DFT results

Calculations on orthorhombic GeSc (space group Cmcm, No. 63) (monocrystalline with (100) top facet, current flow in the plane of that facet and normal to [001], zero surface specularity) with r2SCAN + a Boltzmann size-effect model (remark: not checked against measurements; its bulk resistivity comes from a calculation that missed its lab check) yield a line resistivity at 295 K (5 nm CD, aspect ratio 1) of 111 uOhm cm, a line resistivity at 295 K (10 nm CD, aspect ratio 1) of 69.7 uOhm cm and a line resistivity at 295 K (20 nm CD, aspect ratio 1) of 49.8 uOhm cm.
With RPBE + defect scattering theory, we obtain for O at an interstitial site in tetragonal MoSi<sub>2</sub> (space group I4/mmm, No. 139) (remark: not checked against measurements; only the initial slope, as a whole at.% may add far less) a Tr(Δρ<sub>0</sub>)/(3c) (c → 0) of 42.1 μΩ cm per at.%.
Calculations on the gas-phase dissociative ionization e⁻ + Hdmae → (CH3)2NCHCH2OH⁺ + H + 2 e⁻ (parent molecule: 2-dimethylaminoethanol) with CCSD(T)//ωB97X-D3(BJ) yield a thermochemical reaction threshold ΔE(0 K) of 9.23 eV.
With r2SCAN+rVV10, we obtain for a neutral P atom on C's site in H-covered 4H-SiC(0001) (0.98 nm² cell) (remark: a state is metallic, and so sensitive to the k-mesh) a mean length of the P atom's bonds to the host (in the second atomic layer) of 2.19 Å, a mean length of the P atom's bonds to the host (in the fourth atomic layer) of 2.15 Å and a mean length of the P atom's bonds to the host (in the sixth atomic layer) of 2.15 Å.
With rev-vdW-DF2, we obtain for an ordered monolayer of the carboxylic acid C12H24O2 (R-COOH → RCOO* + ½ H2, R = undecyl) on unmodified ruthenium (0001) (molecules packed at 4.54 per nm², 2 to a cell) (remark: this kind of calculation missed its lab check) a monolayer thickness d between the uppermost atoms of the uncoated substrate and of the molecules, neglecting H of 13.8 angstrom.
Calculations on the reaction O-[C3H9Si]* + AlCl3 → O-AlCl2* + [C3H9Si]Cl at a full inhibitor layer of (dimethylamino)trimethylsilane (bound by SiMe3(NMe2) + H* → SiC3H9* + C2H7N; 2.8 per nm²), less one molecule per cell, on amorphous SiO<sub>2</sub> with 4.1 OH per 100 Å² of surface (in-plane cell area 1.45 nm², pressure of the gas 10 Pa) with transition-state theory on rev-vdW-DF2//r2SCAN+rVV10 (remark: not checked against measurements; one patch of a glass that a learned potential made; the slab has a lower form; with estimated vibrations) yield a log10(k/s⁻¹) from the adsorbed state at 250 °C of -2.1.
With r2SCAN+rVV10//rev-vdW-DF2, we obtain for Al(CH3CH(CH2)CH3)2Cp(ads) on aluminum/iridium-terminated IrAl(110) (remark: the same calculation in rev-vdW-DF2 missed its lab check) a formation energy referenced to the free CpAl(CH<sub>3</sub>CH(CH<sub>2</sub>)CH<sub>3</sub>)2 molecule of -3.90 eV and a ΔE<sub>f</sub> (vs. Al(s), CH<sub>4</sub>(g), H<sub>2</sub>(g)) of 8.36 eV.
With PBEsol + Landauer transport, we obtain for the BCC Mo(110)/BCC Mo(110) contact with a cubic (B1) ZrN(001) interlayer 4 atomic layers thick (stack listed bottom to top, 6:4:6 surface unit cells, maximum strain 2%, twist between close-packed rows of successive crystals 11° then 11°) (remark: the same calculation in r2SCAN missed its lab check on sharp joins of pure metals; an idealized interface) a RA of 2.07 fΩ m², a mean electron reflectivity of 71.5 % and a Landauer conductance per unit area of 0.3459 ×10¹⁵ S/m².